Simulation summary

LiTiPt₂ (221) surface (Fm3̄m)
functional: PBEsol
surface formation energy: 1.65 J m⁻²

Lu₃Bi₅O₁₂ (321) surface (I4̄3m)
functional: r2SCAN
remark: may be polar
surface formation energy: 0.86 J m⁻²

ZrGaAlGe (111) surface (I4̄m2)
functional: r2SCAN
remark: perhaps lowered by a distortion
surface formation energy: 1.15 J m⁻²

Hf₈O₁₅ (100) surface (P1)
functional: r2SCAN
remark: may be polar
surface formation energy: 1.46 J m⁻²

Th₃Pt₄ (31̄2̄1) surface (R3̄)
functional: r2SCAN
remark: perhaps lowered by a distortion
surface formation energy: 1.33 J m⁻²

Lu₂RuAl (104) surface (P4/mmm)
functional: r2SCAN
surface formation energy: 1.59 J m⁻²

Sc₂TaS₆ (112̄6) surface (R3̄)
functional: r²SCAN+D4
remark: perhaps lowered by a distortion
surface formation energy: 0.31 J m⁻²

Ba₂Sb₂O₇ (121) surface (Imma)
functional: r2SCAN
remark: may be polar
surface formation energy: 1.23 J m⁻²

Ag2ZnSnS4 (I-42m), (001) surface
functional: r2SCAN
surface formation energy: 0.38 J m⁻²

Ba₃SnS (100) surface (Pnma)
functional: r²SCAN+rVV10
surface formation energy: 0.53 J m⁻²

Cr₂Ta₂S₇ (0001) surface (P3)
functional: r2SCAN
surface formation energy: 0.49 J m⁻²

Li₈TaO₆ (011̄) surface (P1̄)
functional: r2SCAN
surface formation energy: 0.05 J m⁻²